Cs2RbScF6 [Fm-3m] by hybrid DFT (HSE06) => calculated VBM–CBM gap 8.65 eV
tetragonal BaMg2AgGa(100) surface [#107], 9.3 Å thick film by vdW-DF2 => calculated VBM–CBM gap 0.00 eV
CaRhSn2 [Cmcm] by hybrid DFT (HSE06) => calculated VBM–CBM gap 0.00 eV
Ba2Pt6AlP [R-3m], (11-20) surface, 13.1 Å film by WC => calculated VBM–CBM gap 0.00 eV
monoclinic Sr2Cd2P3 [#12] by B1WC => calculated VBM–CBM gap 1.14 eV
VW2Cr3 [P4/mmm], (101) surface, 11.2 Å film by HISS => calculated VBM–CBM gap 0.00 eV
monoclinic zirconium germanate (ZrGeO4) [#14], (010) slab, 7.0 Å thick film by r²SCAN+rVV10 => calculated VBM–CBM gap 3.34 eV
Gd2Te3 [Pnma], (100) surface, 11.9 Å film by hybrid DFT (HSE06) => calculated VBM–CBM gap 0.99 eV
cubic ZnAg [#227] by DFT (r2SCAN) => calculated VBM–CBM gap 0.00 eV; vs experiment: ZnAg (phase not stated): band gap 0 eV (metallic, no gap)
Ta2W3 [Fmmm] by hybrid DFT (HSE06) => calculated VBM–CBM gap 0.00 eV
tetragonal Hf4RuRh3(100) surface [#139], 9.0 Å thick film by hybrid DFT (HSE06) => calculated VBM–CBM gap 0.00 eV
monoclinic Y6BiSe5(010) surface [#12], 12.3 Å thick film by HISS => calculated VBM–CBM gap 0.00 eV
monoclinic Ti3RhCo2Ir6 [#10] by mBEEF => calculated VBM–CBM gap 0.00 eV
Ta2Re5 [C2/m] by BEEF-vdW => calculated VBM–CBM gap 0.00 eV
hexagonal SbSeCl [#186], 2D form, N = 3 layers by HSE06+D3 => calculated VBM–CBM gap 0.36 eV
LaNiAgSi2 [P4/nmm], (100) surface, 6.3 Å film by WC => calculated VBM–CBM gap 0.00 eV